compound & space group & method & result \\
\hline
Zr3BBi & Cmcm & r2SCAN meta-GGA & zirconium 4d density of states at the Fermi energy per eV per zirconium atom 0.69; boron 2p density of states at the Fermi energy per eV per boron atom 0.14; bismuth 6s density of states at the Fermi energy per eV per bismuth atom 0.005; bismuth 6p density of states at the Fermi energy per eV per bismuth atom 0.11 \\
Tm$_6$Co$_2$Ga & Immm, #71 & r2SCAN meta-GGA & thulium 5d density of states at the Fermi energy per eV per thulium atom 0.60; cobalt 3d density of states at the Fermi energy per eV per cobalt atom 0.53; gallium 4s density of states at the Fermi energy per eV per gallium atom 0.023; gallium 4p density of states at the Fermi energy per eV per gallium atom 0.24 \\
SrMg11Pd & C2/m & r2SCAN meta-GGA & strontium 4d density of states at the Fermi energy per eV per strontium atom 1.59; palladium 4d density of states at the Fermi energy per eV per palladium atom 0.17 \\
Y$_{12}$Co$_6$Cu & Im$\bar{3}$, #204 & r2SCAN meta-GGA & yttrium 4d density of states at the Fermi energy per eV per yttrium atom 0.67; cobalt 3d density of states at the Fermi energy per eV per cobalt atom 0.52; copper 3d density of states at the Fermi energy per eV per copper atom 0.042 \\
Gd$_5$Si$_4$ & Pnma, #62 & r2SCAN meta-GGA & gadolinium 5d density of states at the Fermi energy per eV per gadolinium atom 0.51; gadolinium 4f density of states at the Fermi energy per eV per gadolinium atom 0.002; silicon 3p density of states at the Fermi energy per eV per silicon atom 0.088 \\
La$_2$RuZn & Amm2, #38 & r2SCAN meta-GGA & lanthanum 5d density of states at the Fermi energy per eV per lanthanum atom 0.86; lanthanum 4f density of states at the Fermi energy per eV per lanthanum atom 0.080; ruthenium 4d density of states at the Fermi energy per eV per ruthenium atom 0.47; zinc 3d density of states at the Fermi energy per eV per zinc atom 0.013 \\
Zr2FeZn & P4/mmm & r2SCAN meta-GGA & zirconium 4d density of states at the Fermi energy per eV per zirconium atom 0.82; iron 3d density of states at the Fermi energy per eV per iron atom 0.65; zinc 3d density of states at the Fermi energy per eV per zinc atom 0.021 \\
Nd$_5$Fe$_2$B$_6$ & R$\bar{3}$m, #166 & r2SCAN meta-GGA & neodymium 5d density of states at the Fermi energy per eV per neodymium atom 0.50; iron 3d density of states at the Fermi energy per eV per iron atom 0.78; boron 2p density of states at the Fermi energy per eV per boron atom 0.084 \\
Sc$_2$PdZn$_5$ & Cmcm, #63 & r2SCAN meta-GGA & scandium 3d density of states at the Fermi energy per eV per scandium atom 0.78; palladium 4d density of states at the Fermi energy per eV per palladium atom 0.14; zinc 3d density of states at the Fermi energy per eV per zinc atom 0.008 \\
Sr$_2$Ca$_3$Mg & Cmmm, #65 & r2SCAN meta-GGA & strontium 4d density of states at the Fermi energy per eV per strontium atom 1.09; calcium 3d density of states at the Fermi energy per eV per calcium atom 0.77 \\
Y$_3$FeB$_7$ & Cmcm, #63 & r2SCAN meta-GGA & yttrium 4d density of states at the Fermi energy per eV per yttrium atom 0.33; iron 3d density of states at the Fermi energy per eV per iron atom 0.39; boron 2p density of states at the Fermi energy per eV per boron atom 0.067 \\
Y$_3$SiO & Pnma, #62 & r2SCAN meta-GGA & yttrium 4d density of states at the Fermi energy per eV per yttrium atom 0.40; silicon 3p density of states at the Fermi energy per eV per silicon atom 0.10; oxygen 2p density of states at the Fermi energy per eV per oxygen atom 0.028 \\
Zr6RuCu5 & Cmmm & r2SCAN meta-GGA & zirconium 4d density of states at the Fermi energy per eV per zirconium atom 1.23; ruthenium 4d density of states at the Fermi energy per eV per ruthenium atom 0.24; copper 3d density of states at the Fermi energy per eV per copper atom 0.20 \\
Ba$_2$AgGa$_4$Al$_3$ & P$\bar{4}$m2, #115 & r2SCAN meta-GGA & barium 5d density of states at the Fermi energy per eV per barium atom 0.38; silver 4d density of states at the Fermi energy per eV per silver atom 0.082; gallium 4s density of states at the Fermi energy per eV per gallium atom 0.049; gallium 4p density of states at the Fermi energy per eV per gallium atom 0.39; aluminum 3p density of states at the Fermi energy per eV per aluminum atom 0.22 \\
SrMg9Zn2 & I41/amd & r2SCAN meta-GGA & strontium 4d density of states at the Fermi energy per eV per strontium atom 0.76; zinc 3d density of states at the Fermi energy per eV per zinc atom 0.003 \\
ScCoAl & Pnma, #62 & r2SCAN meta-GGA & scandium 3d density of states at the Fermi energy per eV per scandium atom 0.81; cobalt 3d density of states at the Fermi energy per eV per cobalt atom 0.73; aluminum 3p density of states at the Fermi energy per eV per aluminum atom 0.44 \\
Ra$_4$RhI$_4$ & C2/m, #12 & r²SCAN+rVV10 & radium 6d density of states at the Fermi energy per eV per radium atom 0.41; rhodium 4d density of states at the Fermi energy per eV per rhodium atom 0.047; iodine 5p density of states at the Fermi energy per eV per iodine atom 0.031 \\
La$_2$In$_8$Sn & P4/mmm, #123 & r2SCAN meta-GGA & lanthanum 5d density of states at the Fermi energy per eV per lanthanum atom 0.66; lanthanum 4f density of states at the Fermi energy per eV per lanthanum atom 0.11; indium 5s density of states at the Fermi energy per eV per indium atom 0.080; indium 5p density of states at the Fermi energy per eV per indium atom 0.32; tin 5s density of states at the Fermi energy per eV per tin atom 0.20; tin 5p density of states at the Fermi energy per eV per tin atom 0.22 \\
TiRh$_6$In$_5$ & Cmmm, #65 & r2SCAN meta-GGA & titanium 3d density of states at the Fermi energy per eV per titanium atom 0.52; rhodium 4d density of states at the Fermi energy per eV per rhodium atom 0.37; indium 5s density of states at the Fermi energy per eV per indium atom 0.024; indium 5p density of states at the Fermi energy per eV per indium atom 0.16 \\
Ba3Ge2Si2 & C2/m & r2SCAN meta-GGA & barium 5d density of states at the Fermi energy per eV per barium atom 0.25; germanium 4s density of states at the Fermi energy per eV per germanium atom 0.010; germanium 4p density of states at the Fermi energy per eV per germanium atom 0.48; silicon 3p density of states at the Fermi energy per eV per silicon atom 0.16 \\
C18H8N4Se2Te2 & P-1 & r²SCAN+rVV10 & carbon 2p density of states at the Fermi energy per eV per carbon atom 0.052; hydrogen 1s density of states at the Fermi energy per eV per hydrogen atom 0.00; nitrogen 2p density of states at the Fermi energy per eV per nitrogen atom 0.084; tellurium 5s density of states at the Fermi energy per eV per tellurium atom 0.002; tellurium 5p density of states at the Fermi energy per eV per tellurium atom 0.12; selenium 4p density of states at the Fermi energy per eV per selenium atom 0.088 \\
LaRh3Si2 & P6/mmm & r2SCAN meta-GGA & lanthanum 5d density of states at the Fermi energy per eV per lanthanum atom 0.23; lanthanum 4f density of states at the Fermi energy per eV per lanthanum atom 0.033; rhodium 4d density of states at the Fermi energy per eV per rhodium atom 0.18; silicon 3p density of states at the Fermi energy per eV per silicon atom 0.18 \\
perovskite-type Rh3TmB & - & r2SCAN meta-GGA & thulium 5d density of states at the Fermi energy per eV per thulium atom 0.053; rhodium 4d density of states at the Fermi energy per eV per rhodium atom 0.97; boron 2p density of states at the Fermi energy per eV per boron atom 0.020 \\
Ni$_2$Pd$_3$Pt$_2$ & C2/m, #12 & r2SCAN meta-GGA & nickel 3d density of states at the Fermi energy per eV per nickel atom 0.82; palladium 4d density of states at the Fermi energy per eV per palladium atom 0.68; platinum 5d density of states at the Fermi energy per eV per platinum atom 0.72 \\